Simulation summary

ZrTa2C3 (P-3m1) | r²SCAN | average volume per atom 11.7 A^3/atom
CdSiBi$_2$ (I$\bar{4}$2d) | Boltzmann equation in r2SCAN+rVV10 (remark: without scattering by electrons; metallic, and in good metals electrons carry most of the heat; the lattice part leaves out scattering by electrons, so may be too high) | ratio of maximum to minimum directional lattice thermal conductivity at 300 K from the Boltzmann transport equation with the r2SCAN functional 1.21 | worst-direction phonon thermal conductivity k$_{ph}$ at 300 K (Boltzmann transport, r2SCAN) 1.04 W/(m·K) | average lattice thermal conductivity at 300 K from the Boltzmann transport equation with r2SCAN 1.18 W/(m·K)
Ti$_5$Ru (C2/m) | r²SCAN | hyperbolic window width ΔE 0.00 eV | CIELAB chroma 1 | lightness L* 80 | a* value -1 | colour coordinate b* 0.0 | minimum plasma frequency over polarization directions 2.81 eV
Na$_2$HgGeTe$_4$ (I$\bar{4}$) | r²SCAN | ΔH$_f$ -0.50 eV per atom